crystal	space group	case	theory	remark	result
tetragonal P42/nmc ZrO2 with Nd substituting 6.25% of the cation sites and charge-compensating vacancies on 1.56% of the O sites	-	in-plane cell vectors of the polar phase's (111) plane scaled by 0% biaxial strain, own orientation of lowest energy, one special quasi-random Zr30Nd2O63 cell	r²SCAN+rVV10	the tetragonal cell is distorted, and is tetragonal only on average	density ρ 6.122 g/cm3; effective IR-active phonon frequency 216 cm⁻¹
tetragonal (P42/nmc) Hf0.5Zr0.5O2 with Ca on 3.12% of the cation sites and compensating vacancies on 1.56% of the O sites	-	clamped to the polar phase's (111) plane at -1% biaxial strain, in its own lowest orientation, one quasi-random Zr16Hf15CaO63 cell	r²SCAN+rVV10	the tetragonal cell is distorted, and is tetragonal only on average	density ρ 8.038 g/cm3; effective IR-active phonon frequency 255 cm⁻¹
Sr-substituted m-phase ZrO2 (P21/c) with a Sr cation fraction of 3.12% and a compensating O-vacancy fraction of 1.56%	-	0 GPa, Zr31SrO63 quasirandom supercell, single configuration	r²SCAN+rVV10	-	density ρ 5.771 g/cm3; effective IR-active phonon frequency 342 cm⁻¹
copper dialuminide (CuAl2)	I4/mcm, #140	chemical (antisite) disorder, S_LRO = -0.01, versus 1 for the ordered crystal and 0 for random site occupancy	GGA-PBEsol	the lattice partly rebuilt itself on relaxing; a cell changed shape, which a film might not allow	density ρ 4.37 g/cm3; (V − V_perfect)/V_perfect at equal number of lattice sites (uncertainty ≥ 0.5 pp) 2.7 %
Ce-alloyed polar Pca2₁ HfO2 with Ce on 12.5% of cation sites	-	0 GPa, Hf28Ce4O64 quasirandom supercell, single configuration	r²SCAN+rVV10	-	density ρ 10.006 g/cm3; effective IR-active phonon frequency 294 cm⁻¹
tetragonal P42/nmc Hf0.5Zr0.5O2 with Y substituting 12.5% of the cation sites and charge-compensating vacancies on 3.12% of the O sites	-	in-plane cell vectors of the polar phase's (001) plane scaled by 0% biaxial strain, own orientation of lowest energy, one special quasi-random Hf14Zr14Y4O62 cell	r²SCAN+rVV10	the tetragonal cell is distorted, and is tetragonal only on average	density ρ 7.793 g/cm3; effective IR-active phonon frequency 258 cm⁻¹
solid Zr(C5H4SiMe3)(C7H7) (C5H4SiMe3 has SMILES C[Si](C)(C)c1cc[cH-]c1, C7H7 has SMILES C1=CC=C[CH-]C=C1)	-	molecular crystal, space group P21/c, 4 formula units per primitive cell	rev-vdW-DF2	-	density ρ 1.505 g/cm3; unique-axis length 11.008 Å; lowest optical phonon frequency at Γ 22 cm⁻¹
HfO2 doped with 6.25% Mo (cation-site basis) in the polar orthorhombic Pca2_1 phase, with 3.12% cation vacancies (cation-site basis) as charge compensation	-	0 GPa, Hf29Mo2O64 quasirandom supercell, single configuration	r²SCAN+rVV10	-	density ρ 10.074 g/cm3; effective IR-active phonon frequency 299 cm⁻¹
tetragonal (P42/nmc) Hf0.5Zr0.5O2 with Al on 6.25% of the cation sites, Ce on 3.12% of the cation sites and compensating vacancies on 1.56% of the O sites	-	stress-free, one quasi-random Zr15Hf14Al2CeO63 cell	r²SCAN+rVV10	the tetragonal cell is distorted, and is tetragonal only on average	density ρ 7.855 g/cm3
polar orthorhombic (Pca21) HfO2 with Sr on 3.12% of the cation sites and compensating vacancies on 1.56% of the O sites	-	(111) film, in-plane biaxial strain +1%, a single quasi-random Hf31SrO63 configuration	r²SCAN+rVV10	-	density ρ 10.193 g/cm3; effective IR-active phonon frequency 296 cm⁻¹
t-phase Hf0.5Zr0.5O2 (space group P42/nmc) with 6.25 cation% Ce	-	in-plane cell vectors of the polar phase's (111) plane scaled by +2% biaxial strain, own orientation of lowest energy, one special quasi-random Hf15Zr15Ce2O64 cell	r²SCAN+rVV10	the tetragonal cell is distorted, and is tetragonal only on average	density ρ 8.087 g/cm3; effective IR-active phonon frequency 264 cm⁻¹
wurtzite GaN with Ca on 25% of the cation sites and Sn on 25% of the cation sites	-	stress-free, one quasi-random Ga24Ca12Sn12N48 cell	r²SCAN+rVV10	-	density ρ 5.380 g/cm3